Calculated properties

Ge2 O7 Sr2 Zn1 (101) (space group #113), O (out of GeO) termination above Sr, O, O, Ge (out of GeO) and O; DFT (r2SCAN); surface energy 0.90 J/m2
C1 Pd1 V2 (10-14) (space group #166), V termination above PdC; DFT (r2SCAN); surface energy 1.97 J/m2
half-Heusler TmNiBi (110), TmNiBi termination above TmNiBi; DFT (r2SCAN); surface energy 1.26 J/m2
osmium tetrabromide (010) (space group #61), Br termination above Br and Os; r²SCAN+rVV10; surface energy 0.16 J/m2
C1 Hf6 N2 (10-11) (space group #162), Hf termination above N, Hf, Hf and C; DFT (r2SCAN); surface energy 2.38 J/m2
Ge1 La1 Mg1 (100) (space group #129), Ge1 La1 Mg1 termination above Ge1 La1 Mg1; DFT (r2SCAN); surface energy 1.08 J/m2
Co1 Hf1 Nb1 Si2 (20-1) (space group #12), Hf termination above NbSi; DFT (r2SCAN); surface energy 2.13 J/m2
NbAs2 (space group C2/m), (10-1) surface, ending in As over As and Nb; DFT (r2SCAN); surface energy 1.06 J/m2
Rh1 Ru1 Ta1 Zn1 (100) (space group #216), half a layer of TaZn termination above RuRh; DFT (r2SCAN); surface energy 3.11 J/m2
Zr2CoH5 (space group P4/ncc), (211) surface, ending in H over H and H; DFT (r2SCAN); surface energy 1.41 J/m2
beta-calcium pentafluoroaluminate (10-4), 2 F termination above CaAlF; DFT (r2SCAN); surface energy 0.58 J/m2
Y6Ir2O (space group P21/c), (10-1) surface, ending in 2 Y over Y; DFT (r2SCAN); surface energy 1.28 J/m2
CaZrTeO6 (space group P-31c), (11-24) surface, ending in O over O and CaZrTeO2; DFT (r2SCAN); surface energy 1.06 J/m2
Bi2 S6 Sr5 Te2 (0001) (space group #164), Te termination above Bi; r²SCAN+rVV10; surface energy 0.15 J/m2
M'-thulium tantalate (010), 2 O termination above Tm; DFT (r2SCAN); surface energy 0.85 J/m2
As2 Se6 Sn3 (0001) (space group #147), half a layer of Sn termination above As; r²SCAN+rVV10; surface energy 0.28 J/m2
B1 La1 N1 Ru1 (110) (space group #129), half a layer of Ru termination above LaBN; DFT (r2SCAN); surface energy 1.25 J/m2
La1 Zn2 (110) (space group #74), Zn termination above La; DFT (r2SCAN); surface energy 1.11 J/m2
Ag3 N5 O6 (110) (space group #36), O termination above O, N (out of AgNO), AgO (out of AgNO) and AgNO2; DFT (r2SCAN); surface energy 0.28 J/m2
Sc9Al3N2 (space group P-3m1), (10-10) surface, ending in half a plane of ScAl over 2 Sc; DFT (r2SCAN); surface energy 1.53 J/m2
Al1 Pt1 Tb1 (001) (space group #62), Tb termination above Pt; DFT (r2SCAN); surface energy 1.58 J/m2
Rh1 Zn5 (103) (space group #71), Rh1 Zn5 termination above Rh1 Zn5; DFT (r2SCAN); surface energy 1.13 J/m2
C3 N2 Zr6 (131) (space group #12), C3 N2 Zr6 termination above C3 N2 Zr6; DFT (r2SCAN); surface energy 1.78 J/m2
rhabdophane-type lanthanum phosphate (11-20), half a layer of O termination above half a layer of O, half a layer of La2P2, half a layer of O, 2 O, half a layer of O and LaP; DFT (r2SCAN); surface energy 0.66 J/m2
germanium monosulfide (103) (space group #51), S termination above Ge; r²SCAN+rVV10; surface energy 0.29 J/m2
B1 N1 O10 Pb6 (001) (space group #59), 2 O termination above N; r²SCAN+rVV10; surface energy 0.23 J/m2
Ga1 Nb1 O6 Sr2 (101) (space group #87), half a layer of Ga termination above O; DFT (r2SCAN); surface energy 1.50 J/m2
O6 Ru1 Sr1 Ta1 (11-22) (space group #149), O termination above SrRuTaO4; DFT (r2SCAN); surface energy 0.85 J/m2
Ge2 Sb1 Te4 (100) (space group #12), half a layer of Sb termination above 2 Te; r²SCAN+rVV10; surface energy 0.29 J/m2
O3 Ta1 Zn1 (010) (space group #2), Ta termination above half a layer of O and Zn; DFT (r2SCAN); surface energy 0.85 J/m2
alpha-yttrium fluorosulfide (001) (space group #129), S termination above Y; DFT (r2SCAN); surface energy 0.52 J/m2
Al1 Cr1 Mg1 O4 (001) (space group #74), half a layer of Al2O4 termination above Mg; r²SCAN+U; surface energy 2.84 J/m2